Simulation summary

MACE-MPA-0 (machine-learned potential) gives Pb<sub>2</sub>ZrTiO<sub>6</sub> in I4/m a heat of formation of -2.50 eV atom⁻¹.
CHGNet 0.3.0 (machine-learned potential) gives Sr<sub>2</sub>AlVO<sub>6</sub> in Fm-3m a lowest zone-center optical phonon frequency (negative if imaginary) of 97.63 cm⁻¹.